DFT results

| Crystal | Case | Functional | Remark | Result |
|---|---|---|---|---|
| bare Ru(0001) | surface Ru atom (bonded to 9 Ru, and to F of the adsorbate; level with the adsorbate-free surface's top heavy atom; one of 2 alike) beside intact adsorbed SF4, coverage 0.99 per nm² | RPBE ΔSCF on r2SCAN+rVV10 geometries | its lab check passed, but had no case like this; at best metastable, as a reacted form is lower | Ru 3d5/2 binding energy (referenced to the Fermi level, calibrated to one measured line) 279.80 eV; ΔBE(Ru 3d5/2) vs. the substrate peak -0.20 eV |
| clean (110) surface of RuAl | Ru atom (bonded to 6 C, and to Al of the surface) of intact adsorbed (benzene)(1,3-cyclohexadiene)ruthenium, coverage 1.00 per nm² | PBEsol ΔSCF on r2SCAN+rVV10 geometries | its lab check passed, but had no case like this; partly dissociated, with a bond stretched by over 18%; its calibration, in a metal, may not carry over; at best metastable, as a reacted form is lower; less sure for a transition metal in a compound | Ru 3d5/2 binding energy (referenced to the Fermi level, calibrated to one measured line) 280.01 eV |